First-principles data

Crystal; Space group; Method; Result
LaScPt2Ga; I-4m2; r2SCAN; "Drude plasma frequency 3.61 eV; RMS Fermi velocity 3.59 ×10⁵ m/s; ρλ 14.9 ×10⁻¹⁶ Ω m²; ħω_p,min 2.35 eV; ħω_p (max) 4.09 eV; electrical resistivity times electron mean free path (ρ·λ) for transport along the best axis 11.7 ×10⁻¹⁶ Ω m²"
Zn7In6; R-3m; r2SCAN; "Drude plasma frequency 6.24 eV; RMS Fermi velocity 10.1 ×10⁵ m/s; ρλ 13.7 ×10⁻¹⁶ Ω m²; ħω_p,min 6.13 eV; ħω_p (max) 6.47 eV; electrical resistivity times electron mean free path (ρ·λ) for transport along the best axis 12.8 ×10⁻¹⁶ Ω m²"
NpNbO4; C2/c; r2SCAN; "density of states effective mass for electrons 4.5 mₑ; effective density of states in the conduction band at room temperature 2.4e+20 per cm³; energy separation to the next conduction band of the same spin 0.08 eV; effective mass of a hole (m*_h) 14 mₑ; density-of-states mass m_d* for holes 15 mₑ; effective valence band density of states (300 K) 1.5e+21 per cm³"
ZrFe4Ge6; I-42m; r2SCAN; "main component V_zz of the EFG tensor at Zr 10.7 ×10²¹ V/m²; EFG asymmetry parameter η at the Zr site 0.01; absolute value of the nuclear quadrupole coupling constant of zirconium 45.4 MHz; maximum zirconium nuclear quadrupole resonance (NQR) frequency 13.6 MHz; main component V_zz of the EFG tensor at Fe 3.00 ×10²¹ V/m²; EFG asymmetry parameter η at the Fe site 0.41"